Simulation summary

[r2SCAN+rVV10] GeSc2HfO6 [P-6m2]: density of states within about 0.2 eV of the Fermi level = 0.174 states/eV per atom